Simulation summary

- orthorhombic TiLi₂K₂Se₄ [C222]: SevenNet-l3i5+D3(BJ) (machine-learned potential) bulk modulus B 21 GPa
- tetragonal VGaCu₂S₄ [I4̄]: MACE-MPA-0 (machine-learned potential) bulk modulus B 70 GPa
- orthorhombic Al₃Ti₅ [Cmmm]: PET-OMAD-S (machine-learned potential) bulk modulus B 104 GPa
- trigonal Zn₃Hg₃Se₅Te [P3m1]: SevenNet-l3i5 (machine-learned potential) bulk modulus B 45 GPa
- zinc blende ZnPo: PBEsol bulk modulus B 43 GPa
- orthorhombic Cu₂V [Immm]: PET-OMat-S (machine-learned potential) bulk modulus B 160 GPa
- rhombohedral Pb₂Fe₃ [R3̄m]: MACE-MPA-0 (machine-learned potential) bulk modulus B 61 GPa
- tetragonal SnY₂ [P4/nmm]: r2SCAN bulk modulus B 60 GPa
- Pb2LaTaO6 [C2/m]: MACE-MPA-0 (machine-learned potential) bulk modulus B 105 GPa
- cubic RuTa₇ [Im3̄m]: PET-OMat-S (machine-learned potential) bulk modulus B 202 GPa
- monoclinic La₈As₂Sb₂SeS₃ [C2/m]: PET-OMat-S (machine-learned potential) bulk modulus B 65 GPa
- rhombohedral LiCuPdLa [R3m]: PET-OMat-S (machine-learned potential) bulk modulus B 57 GPa